Simulation summary

[SG4] Ni2Ge (P-62m): density of states within about 0.2 eV of the Fermi level = 0.373 states/eV per atom
[PBEsol] Al₄C₅Zr₂ (R3̄m), biaxial ε_∥ = -0.75%, (101̄0) plane: density of states within about 0.4 eV of the Fermi level = 0.175 states/eV per atom, energy relative to the unstrained cell = 1.757 meV/atom, mean in-plane stress, positive in tension = -3.123 GPa
[rVV10] C5Cl3MnO5Sn (P21/c), +1% biaxial strain in the (001) plane: energy relative to the unstrained cell = 0.257 meV/atom, mean in-plane stress, positive in tension = 0.204 GPa
[MACE-MPA-0 (machine-learned potential)] Ir₂NbNi (Cmcm): bulk modulus = 306 GPa
[r2SCAN+rVV10] Se₆SnTaTi (P3m1): energy of formation = -0.85 eV/atom
[r²SCAN] Fe2TeS6 (P42/mnm), at 20 GPa: density of states within about 0.4 eV of the Fermi level = 0.407 states/eV per atom, spin polarisation near the Fermi level = -27.70 %, largest spin moment on one atom = 1.240 μB
[PBEsol] Ni₂PuSi₂ (I4/mmm): density of states within about 0.4 eV of the Fermi level = 1.712 states/eV per atom, largest spin moment on one atom = 4.693 μB
[LDA] CsCl-type LaP: density of states within about 0.2 eV of the Fermi level = 0.452 states/eV per atom, mean Fermi velocity = 3.498 10⁵ m/s
[LDA] H₆K₂Ru (P3̄m1): calculated band gap = 0.37 eV
[PBEsol] FeHO₃Sr₂ (Immm): net moment = 0.31 μB/atom
[PBEsol] Au₂MgS₃SeSi (Cm): longitudinal speed of sound in a polycrystal = 3.565 km/s, transverse speed of sound in a polycrystal = 1.695 km/s, elastic Debye temperature = 205.0 K
[PET-OMat-S (machine-learned potential)] Pt₃SSe₃Te₂ (Cm), biaxial ε_∥ = +2%, (001) plane: energy relative to the unstrained cell = 7.582 meV/atom, mean in-plane stress, positive in tension = 2.678 GPa
[SevenNet-l3i5 (machine-learned potential)] Cu₄La₃Sn₄ (I4̄3m): volume = 23.2 Å³/atom
[PBEsol] B20 CrGe (P2₁3), biaxial ε_∥ = -2%, (001) plane: net moment = 0.35 μB/atom
[PBEsol] Zr6FeBi2 (P-62m): volume = 21.4 Å³/atom
[PBEsol] BrCl₅Cs₂Ni (I4mm), biaxial ε_∥ = +2.4%, (001) plane: calculated band gap = 0.47 eV